Calculated properties

Formula	Symmetry	Case	Functional	Remark	net magnetization [μB/atom]
orthorhombic yttrium nickelate	-	-	HSE06	-	0.2
(100) monoclinic Cr5 Mn1 surface	C2/m	12.6 Å thick	PBEsol	doubtful	0.4
(100) tetragonal Cr1 Li2 Na1 O4 surface	I-42m	12.5 Å thick	WC	-	0.1
monoclinic Se10 Sn3 V2	C2/m	-	HSE06+D3(BJ)	-	0.2